Calculated properties

PET-MAD-S 1.6 (machine-learned potential) gives GeSiO<sub>4</sub> in P2<sub>1</sub> ((001)-plane biaxial strain: -0.75%) an energy relative to the unstrained cell of 0.249 meV/atom and a mean in-plane stress, positive in tension of -0.386 GPa.
WC predicts that an ultrathin sheet of BiAsSeTe<sub>2</sub> has a calculated band gap of 0.7 eV.
PBEsol predicts that Ba<sub>2</sub>Cu<sub>2</sub>PSb in P-6m2 ((0001)-plane biaxial strain: +2%) has a strain normal to the (0001) plane of -1.941 %.
SevenNet-0 (machine-learned potential) gives InGa2AlO6 in R3 a volume of 10 Å³ per atom.